bis(hexafluoroacetylacetonato)copper adsorbed on α-cristobalite SiO2(101) with 4.9 single silanols per nm², undissociated, 0.61 molecules/nm²; r2SCAN+rVV10 (remark: this method missed its lab check); adsorption energy, negative when adsorption is favourable -1.29 eV
SiH2(NMe2)2 adsorbed on Si(100)-(2×1), with one H on each dimer atom, undissociated, 0.85 molecules/nm²; r2SCAN+rVV10 (remark: not checked against measurements); adsorption energy, negative when adsorption is favourable -0.49 eV
atomic H adsorbed on hydroxylated α-Al2O3(1-102), with 4.1 terminal OH and 4.1 bridging OH per nm², adsorbate surface density 0.82 × 10¹⁸ m⁻²; HSE06-D3//r2SCAN+rVV10 (remark: not checked against measurements); adsorption energy, negative when adsorption is favourable -0.67 eV; adsorption energy E<sub>ads</sub>, with ½ E(H<sub>2</sub>) as the adsorbate reference 1.59 eV